Computed values

amorphous HfO$_2$ surface with an OH density of 6.7 nm⁻², reaction O-H* + Hf(NMe2)4 → O-Hf(NMe2)3* + HNMe2 (Hf(NMe2)4 = tetrakis(dimethylamido)hafnium) at a full inhibitor layer of FC6H4NH2 (bound by FC6H4NH2 + OH* → C6H5NF* + H2O; 3.3 per nm²), lateral cell area: 1.19 nm²
functional: rev-vdW-DF2//r2SCAN+rVV10
remark: not checked against measurements; a surface atom is drawn up, over an unknown barrier; one patch of a glass that a learned potential made; the inhibitors move aside, over an unknown barrier
E(adsorbed products) − E(separated reactants): -0.10 eV
energy of the separated products relative to the separated reactants: -0.17 eV

clean W(110), reaction Hf(MeCp)2Me2 → C14H19Hf* + H* (by C-H scission; Hf(MeCp)2Me2 = dimethylbis(methylcyclopentadienyl)hafnium) at a full inhibitor layer of (dimethylamino)trimethylsilane (bound by SiMe3(NMe2) → SiC5H14N* + ½ H2; 2.0 per nm²), less one molecule per cell,, lateral cell area: 1.48 nm²
functional: r2SCAN+rVV10
remark: other bonds change too
partial charge of the reacting C atom at the transition state from Bader analysis: -0.46 e
partial charge of the reacting H atom at the transition state from Bader analysis: -0.14 e

amorphous Al$_2$O$_3$ surface with an OH density of 7.2 nm⁻², MoO2Br2 adsorbed on a full inhibitor layer of acetic acid (bound by AcOH + OH* → C2H3O2* + H2O; 5.4 per nm²), less one molecule per cell,, lateral cell area: 1.11 nm²
functional: r2SCAN+rVV10
remark: one patch of a glass that a learned potential made; the reference layer relaxed to a lower form; the slab has a lower form
shortest distance from the molecule's Mo to an inhibitor's O: 2.14 angstrom
h(Mo) of the precursor above the uppermost heavy atom of the unperturbed layer: -0.7 angstrom
Bader charge of the adsorbate: -0.13 e

clean Ru(0001), H2 adsorbed on a full inhibitor layer of 1,3-dimethylimidazol-2-ylidene (bound by IMe → C5H7N2* + ½ H2; 3.8 per nm²), lateral cell area: 1.57 nm²
functional: r2SCAN+rVV10
interatomic distance of the closest molecule–surface hydrogen–hydrogen pair: 2.63 angstrom
Bader charge of the adsorbate: -0.01 e

clean TiN(100) surface, (ethylcyclopentadienyl)(pyrrolyl)ruthenium adsorbed, lateral cell area: 1.16 nm²
functional: transition-state theory on r2SCAN+rVV10
remark: not checked against measurements; a lower, reacted state exists
Arrhenius parameter E$_a$ of molecular desorption at 250 °C: 1.56 eV
log10(A$_{des}$ / s⁻¹) for molecular desorption at 250 °C: 18.3
150 °C rate constant for desorption as the intact molecule, as log10(k/s⁻¹): -0.3
250 °C rate constant for desorption as the intact molecule, as log10(k/s⁻¹): 3.2
350 °C rate constant for desorption as the intact molecule, as log10(k/s⁻¹): 5.6
450 °C rate constant for desorption as the intact molecule, as log10(k/s⁻¹): 7.3

amorphous MoO$_3$, OH coverage 4.1 nm⁻² (native MoOx model), tricarbonyl(trimethylenemethane)ruthenium adsorbed on a full inhibitor layer of ethanol (bound by EtOH + OH* → C2H5O* + H2O; 3.4 per nm²), less one molecule per cell,, 1.46 nm² slab cell, gas phase at 10 Pa
functional: transition-state theory on r2SCAN+rVV10
remark: not checked against measurements; one patch of a glass that a learned potential made; with estimated vibrations
base-10 logarithm of the equilibrium fractional coverage of the intact adsorbate at 250 °C, without reactions: -8.2

amorphous SiO$_2$ surface with an OH density of 4.1 nm⁻², dicobalt hexacarbonyl tert-butylacetylene adsorbed on a full inhibitor layer of (dimethylamino)trimethylsilane (bound by SiMe3(NMe2) + H* → SiC3H9* + C2H7N; 2.8 per nm²), less one molecule per cell,, lateral cell area: 1.45 nm²
functional: rev-vdW-DF2//r2SCAN+rVV10
remark: not checked against measurements; one patch of a glass that a learned potential made; the slab has a lower form
non-dissociative adsorption energy (negative if bound): -0.79 eV

hydroxylated monoclinic ZrO2(-111), with 4.5 bridging OH per nm², carrying the product of O-H* + Ru(cymene)(chd) → O-Ru(cymene)(chd·H)*, reaction Ru(cymene)(chd·H)* + H2 → RuH(cymene)* + chd·H2, lateral cell area: 1.33 nm²
functional: rev-vdW-DF2//r2SCAN+rVV10
remark: not checked against measurements
E(adsorbed products) − E(separated reactants): 0.57 eV
energy of the separated products relative to the separated reactants: 1.47 eV
desorption energy E$_{des}$ of the gas-phase product: 0.90 eV

H-terminated Si$_{0.5}$Ge$_{0.5}$(100)-(2×1) (one H per dimer atom), reaction Ge-H* + MoF6 → Ge-MoF5* + HF, lateral cell area: 1.22 nm²
functional: rev-vdW-DF2//r2SCAN+rVV10
remark: r2SCAN+rVV10 missed its lab check on barriers; a higher saddle may lie on the way; one random arrangement of the alloy; the path was followed in a higher electronic state
transition-state level, with the zero of energy at the separated reactants: 0.87 eV

bare cubic TaN(100), distorted, reaction SiMe2(NMe2)2 → SiMe2(NMe2)* + NMe2* (SiMe2(NMe2)2 = bis(dimethylamino)dimethylsilane), 1.54 nm² cell
functional: r2SCAN+rVV10
remark: not checked against measurements; a structure isn't fully relaxed; the ideal slab's distortion is peculiar to this cell
E(adsorbed products) − E(separated reactants): -2.47 eV

clean Cu(111), reaction [C7H5O2]* + HfCl4 → Cl* + [C7H5O2]HfCl3* at a full inhibitor layer of benzoic acid (bound by PhCOOH → C7H5O2* + ½ H2; 5.4 per nm²), less one molecule per cell,, 1.48 nm² slab cell, gas phase at 10 Pa
functional: transition-state theory on rev-vdW-DF2//r2SCAN+rVV10
remark: not checked against measurements; from a constrained structure, not a true saddle; the top may be a constrained point on the way into the layer; with estimated vibrations
log10(net TOF / s⁻¹) at 150 °C, without competing reactions: -11.6
log10(net TOF / s⁻¹) at 250 °C, without competing reactions: -9.3
log10(net TOF / s⁻¹) at 350 °C, without competing reactions: -7.7

OH-covered wurtzite CoO(0001) (5.7 bridging OH/nm²) as a model for the native oxide on Co, HfCl4 adsorbed on a full inhibitor layer of butanethiol (bound by BuSH + OH* → C4H9S* + H2O; 5.7 per nm²), less one molecule per cell,, 1.40 nm² slab cell, gas phase at 10 Pa
functional: transition-state theory on HSE06-D3(BJ)//r2SCAN+rVV10
remark: not checked against measurements; with estimated vibrations
base-10 logarithm of the equilibrium fractional coverage of the intact adsorbate at 250 °C, without reactions: -3.1

bare C54 TiSi$_2$(001) surface, reaction C5H13O2Si* + H2O → C5H14O2Si + OH* at a full inhibitor layer of trimethoxy(propyl)silane (bound by Si(nPr)(OMe)3 → SiC5H13O2* + CH3O*; 1.3 per nm²), lateral cell area: 1.57 nm²
functional: r2SCAN+rVV10
remark: the slab has a lower form
zero-point energy difference between the transition state and the separated reactants: -0.05 eV

GaN(0001), with OH on three in four of the top Ga atoms and H2O on the rest, HfCl4 adsorbed, 1.05 nm² cell
functional: ωB97M-V//r2SCAN+rVV10
remark: not checked against measurements; includes a surface proton's move; the polar slab has an unscreened field; the slab has a lower form
non-dissociative adsorption energy (negative if bound): -2.25 eV

disordered RuO$_2$ on Ru(0001) with an OH density of 3.8 nm⁻² (ruthenium native-oxide model), bis(ethylcyclopentadienyl)ruthenium adsorbed on a full inhibitor layer of acetylacetone (enol) (bound by Hacac + OH* → C5H7O2* + H2O; 2.5 per nm²), lateral cell area: 1.57 nm²
functional: r2SCAN+rVV10
remark: not checked against measurements; one patch of a glass that a learned potential made
non-dissociative adsorption energy (negative if bound): -1.37 eV

hexagonal La$_2$O$_3$(0001) surface with a hydroxyl density of 10.0 OH/nm², reaction O-H* + Hf(NMe2)4 → O-Hf(NMe2)3* + HNMe2 (Hf(NMe2)4 = tetrakis(dimethylamido)hafnium), 1.20 nm² slab cell, gas phase at 10 Pa
functional: transition-state theory on HSE06-D3(BJ)//r2SCAN+rVV10
remark: r2SCAN+rVV10 missed its lab check on sticking probabilities; a lower path may exist; other bonds change too; the slab has a lower form; the surface has many forms, and lower ones may exist
log10(k$_{rev}$/s⁻¹) at 250 °C: 7.9
log10 of the reactive sticking coefficient at 250 °C: 0.0

Si(110) surface with each topmost Si atom capped by one hydrogen atom, MoOCl4 adsorbed, lateral cell area: 1.25 nm²
functional: r2SCAN+rVV10
remark: an electron probably moves on adsorption
adsorption-induced change in cell dipole moment, positive with the positive end outward: -0.71 e Å
vibrational zero-point term in the adsorption energy: 0.01 eV
harmonic-limit adsorption entropy at 250 °C, 1 bar: -162 J/(mol K)

amorphous Si$_3$N$_4$ surface with 4.3 F atoms and 4.3 NH groups per nm², reaction F* + Hf(OtBu)4 → OtBu* + HfF(OtBu)3 (Hf(OtBu)4 = tetrakis(tert-butoxo)hafnium), 1.16 nm² slab cell, gas phase at 10 Pa
functional: transition-state theory on r2SCAN+rVV10
remark: this method missed its lab check on sticking probabilities; crowded by its periodic images; its edge-sharing tetrahedra may be unusually reactive; one patch of a glass that a learned potential made; the slab has a lower form; with estimated vibrations
log10(net TOF / s⁻¹) at 150 °C, without competing reactions: -5.7
log10(net TOF / s⁻¹) at 250 °C, without competing reactions: -5.7
log10(net TOF / s⁻¹) at 350 °C, without competing reactions: -5.6
log10(net TOF / s⁻¹) at 450 °C, without competing reactions: -5.6

bare Pt(111), reaction HfCl4 → HfCl3* + Cl* at a full inhibitor layer of butylphosphonic acid (bound by BuPO3H2 → PC4H10O3* + ½ H2; 4.8 per nm²), less one molecule per cell,, 1.67 nm² cell, gas at 10 Pa
functional: transition-state theory on r2SCAN+rVV10
remark: not checked against measurements; an unconfirmed saddle; the reference layer relaxed to a lower form; with estimated vibrations
Arrhenius E$_a$ of the reaction from the adsorbed state at 250 °C: 0.94 eV
log10 of the prefactor of the reaction from the adsorbed state in s⁻¹ at 250 °C: 13.1
log10 of the first-order rate constant for reaction of the adsorbed species, in s⁻¹, at 250 °C: 4.1
log10(k$_{rev}$/s⁻¹) at 250 °C: 5.6
log10 of the forward turnover frequency in s⁻¹ at 250 °C, neglecting the reverse reaction: 3.8